Computed values

r²SCAN gives tetragonal MoCu2CaBa2O8 in No. 123 a V/N of 13.1 Å³ per atom. r²SCAN predicts that monoclinic Cu2C5NH4SCl in No. 7 has an average Bader volume of N of 13.5 Å3, an average Bader volume of H of 6.6 Å3, an average Bader volume of Cu of 15.2 Å3, an average Bader volume of C of 10.6 Å3, an average Bader volume of S of 20.7 Å3 and an average Bader volume of Cl of 28.8 Å3. r²SCAN gives monoclinic barium gold nitride (Ba6Au2N) in No. 14 a net magnetization of 0.06 μ_B/atom. r²SCAN predicts that GeO2 in Cc has a minimum germanium–oxygen bond distance d_min of 1.73 angstrom. HSE gives PbPaF6 in Fm-3m a max. abs. magnetic moment per Pa atom (within atomic spheres) of 0.79 Bohr magnetons. As measured, Li2CO3 (monoclinic, C2/c) has a density of 2.111 g/cm³. r²SCAN predicts that hexagonal Li2CO3 in No. 193 has a formation energy relative to the convex hull of 47 meV/atom, a cohesion energy of 5.19 eV atom⁻¹ and a crystal density of 2.54 g/cm^3. r²SCAN gives Zr2SiSb3 in P-4m2 (remark: metallic, and in good metals electrons carry most of the heat) an electronic thermal conductivity from the Wiedemann–Franz law at 300 K of 26 W/(m K), a ratio of bulk modulus to shear modulus of 1.63, a speed of sound (longitudinal) of 5.05 km/s, a sound velocity v_T (shear mode) of 2.94 km/s, an average sound speed v_avg of 3.26 km/s, a Debye characteristic temperature of 345 K and a κ_min of 0.77 W/(m K). r²SCAN gives triclinic Li2Ca2P6O18·8H2O in No. 2 a V/N of 10.1 Å³ per atom.